{"compound": "RaGe7N10", "space_group": "#7", "method": "r2SCAN", "net spin moment [μB per atom]": 0.00}
{"compound": "Ag3Bi4O12", "space_group": "Im-3", "method": "Meep, on r²SCAN+rVV10", "wire-grid extinction ratio (ER) at λ = 365 nm [dB]": 7.6, "WGP transmittance at 365 nm [%]": 65}
{"compound": "V3C2", "space_group": "#166", "method": "r2SCAN", "atomic volume [Å³ per atom]": 10.1}
{"compound": "ScSbTe3", "space_group": "#62", "method": "r²SCAN+rVV10", "formation energy [eV per atom]": -0.76}